O_i near the a-HfO₂/a-In₃GaZn₂O₈ interface (5.8 Å into the amorphous In3GaZn2O8 from interface 2, bonded to 1 O at charge +2, bonded to 1 Ga + 2 In + 1 Zn at charge -2) was studied in TASK (remark: one site in one model; the glass itself may hold the carrier; the defect moves or rebonds away from this site; not converged with the cell's size; the same calculation in HSE06 missed its lab check), where its defect level (0/-2) above E_V of a-In₃GaZn₂O₈ equals 0.72 eV.
V_O with added N near the a-Al₂O₃/a-In₃GaZn₂O₈ interface (2.6 Å into the amorphous In3GaZn2O8 from interface 1) was studied in r2SCAN meta-GGA (remark: one site in one model; the glass itself may hold the carrier; includes a wider rearrangement of the stack; the same calculation in HSE06 missed its lab check), where its defect level (+3/+2) above E_V of a-In₃GaZn₂O₈ equals 0.41 eV, its defect level (+2/0) above E_V of a-In₃GaZn₂O₈ equals 0.59 eV and its defect level (+2/-1) above E_V of a-In₃GaZn₂O₈ equals 0.65 eV.